Calculations on monoclinic ordered CaMg5Al0.5InGa0.5 (C2) with rMS-RPBEl (remark: doubtful: the cell and its end members may not have kept one structure) yield a ΔH_mix relative to CaMg5InGa (C2/c) and CaMg5AlIn (C2/c) of 1.525 meV per atom.